Simulation summary

hexagonal diamond Si in P6₃/mmc, Au_Si, 1 in 48; GGA-PBEsol (remark: doubtful); cell spin magnetic moment 0.206 Bohr magnetons; largest atomic spin magnetic moment 0.016 Bohr magnetons
GeTiSe3 in R-3, sheet, 2 layers; rVV10; largest atomic spin magnetic moment 0.000 Bohr magnetons
L21 Rh₂NiSn(110) surface, 6.5 Å film; GGA-PBEsol; density of states within about 0.2 eV of the Fermi energy 1.097 states/eV per atom; spin polarization ratio near the Fermi energy -49.09 %; largest atomic spin magnetic moment 0.789 Bohr magnetons
Sc₆PtCu₅(010) surface in Cmmm, 20.5 Å film; rMS-RPBEl (remark: doubtful: it includes the strain energy of another functional's geometry); surface energy per unit area 1.3 J m⁻²
ScTaO₄ in P2₁/c, N_O (next to 1 Sc and 2 Ta), 1 in 24; vdW-DF (remark: doubtful); calculated widest DOS gap near the Fermi level EF 1.609 eV
Fe₂Si(101) surface in P4/mmm, 10.5 Å film; GGA-PBEsol; average nearest-neighbor distance 2.349 Å; slab thickness between the outermost nuclei 9.612 Å; shortest interatomic distance 2.300 Å
Ag₁₃In₃ in Amm2, Si_In (next to 11 Ag and 1 In), 1 in 6; PET-OMat-S (machine-learned potential); substitution energy E_sub 1.0 eV
K5LiSb2 in R-3m; GGA-PBEsol; frequency of the lowest Γ-point optical mode (negative values denote imaginary frequencies) 36.68 cm⁻¹
Ag₃Cu, (0001)-oriented film, about 9 Å thick, with Mg for the outermost Ag; HSE06 hybrid DFT (remark: doubtful: the k-mesh, or the interpolation on it, may be too coarse); density of states within about 0.2 eV of the Fermi energy 0.196 states/eV per atom
ilmenite-type LiNbO₃, P_O, 1 in 24; DD-r²SCANH; calculated highest occupied to lowest unoccupied eigenvalue gap 2.971 eV; cell spin magnetic moment 1 Bohr magnetons; largest atomic spin magnetic moment 0.464 Bohr magnetons
Ni₂SeTe₂(001) surface in P1̄, 5.0 Å film; r2SCAN meta-GGA; average nearest-neighbor distance 2.428 Å; slab thickness between the outermost nuclei 3.570 Å; shortest interatomic distance 2.314 Å
MgTiNi in P4/nmm, (100) surface, 4.5 Å film; PET-OMat-S (machine-learned potential); surface energy per unit area 1.6 J m⁻²
Ir₃Rh₃Al₂ in Pmmm; r2SCAN meta-GGA; cell volume per atom 14 Å^3/atom
Ti₂In₅ in P4/mbm, Zr_Ti, 12.5% Zr; r²SCAN+D3(BJ); density of states within about 0.4 eV of the Fermi energy 0.610 states/eV per atom
Sc₄PtAu₃ in Pmmm, V_Au⁰ (8-fold site), 32-atom cell; r²SCAN+rVV10; density of states within about 0.4 eV of the Fermi energy 0.672 states/eV per atom
Zr₂CoNiPd₂Ge₃ in Amm2; PET-OMat-S (machine-learned potential); θD from elastic constants 294.3 K
Hf5Pd in P2/m; DFT-LDA; density of states within about 0.4 eV of the Fermi energy 1.213 states/eV per atom
NaLiAl2Se4 in I-4; TASK (remark: doubtful); hole effective mass (harmonic mean over directions) 0.803 m₀
Ta₂CoAl₃ in P6₃/mmc, V_Co⁰, 36-atom cell, from the pure elements; HSE06 hybrid DFT (remark: doubtful: it includes the strain energy of another functional's geometry); formation enthalpy 1.6 eV
Sc₃ZrO₆ in P2₁/m; HSE03 (remark: doubtful: the average over energy may be far from the value at the Fermi level itself, and can even change the other way); density of states within about 0.4 eV of the Fermi energy 0.055 states/eV per atom
Al₂CO in P4̄m2; revM06; calculated widest DOS gap near the Fermi level EF 3.610 eV; calculated highest occupied to lowest unoccupied eigenvalue gap 3.610 eV
Cu₃Nb₂O₈ in P1̄, Au_Cu (site 1 of 2), 1 in 6; BEEF-vdW (remark: not the ground state); cell spin magnetic moment 3.999 Bohr magnetons; largest atomic spin magnetic moment 0.572 Bohr magnetons
ordered Sn₀.₂₅Si₀.₇₅ in P4̄m2, Bi_Sn (site 2 of 2), 1 in 6; HSE06 hybrid DFT; calculated highest occupied to lowest unoccupied eigenvalue gap 0.000 eV
RuPt₂Ni₂Al₅ in P4mm, V_Pt⁰ (next to 8 Al, 1 Ni, 4 Pt and 1 Ru), 40-atom cell, from the pure elements; r²SCAN+rVV10; formation enthalpy 2.0 eV